W2Mo5Cr (space group P2/m) was studied in r²SCAN, where its orbital-resolved DOS at E$_F$ for W 5d (eV⁻¹ per W atom) equals 0.29, its orbital-resolved DOS at E$_F$ for Mo 4d (eV⁻¹ per Mo atom) equals 0.35 and its orbital-resolved DOS at E$_F$ for Cr 3d (eV⁻¹ per Cr atom) equals 0.60. tin diselenide (SnSe$_2$) (space group R$\bar{3}$m, rhombohedral) was studied in r2SCAN+SOC, where its spin-orbit-induced spin splitting in the valence band equals 0.00 meV, its k-linear spin-splitting coefficient of the valence band equals 0.00 eV Å, its conduction-band spin splitting Δ$_c$ equals 0.00 meV and its k-linear conduction-band spin-splitting coefficient equals 0.00 eV Å. Within r2SCAN+rVV10, La$_5$YSe$_6$ (space group C2/m, monoclinic) is found to have a B$_0$ of 77 GPa. Within r²SCAN, Hf$_3$CoPd$_2$Zn$_3$ (space group P$\bar{6}$2m, hexagonal) is found to have a spectral reflectance R(λ) at 450 nm of 49 %, a spectral reflectance R(λ) at 550 nm of 48 %, a spectral reflectance R(λ) at 633 nm of 52 % and a spectral reflectance R(λ) at 650 nm of 54 %. Pt5Ag2Zn (space group I4/mmm) was studied in r²SCAN, where its E$_{form}$ equals -0.2 eV per atom. Within r2SCAN+U, Ba$_4$Y$_2$Cu$_5$FeO$_{14}$ (space group Cmmm, orthorhombic) is found to have a B$_0$ of 124 GPa. Within r²SCAN, Sr$_3$Ca$_3$Ag$_4$ (space group Amm2, orthorhombic) is found to have a Bader volume averaged over Sr sites of 23.4 Å3, a Bader volume averaged over Ca sites of 24.6 Å3 and a Bader volume averaged over Ag sites of 43.6 Å3. Within r2SCAN+SOC, Lu2W3O12 (space group C2/c) is found to have a spin-orbit-induced spin splitting in the valence band of 0.00 meV, a k-linear spin-splitting coefficient of the valence band of 0.00 eV Å, a conduction-band spin splitting Δ$_c$ of 0.00 meV and a k-linear conduction-band spin-splitting coefficient of 0.00 eV Å.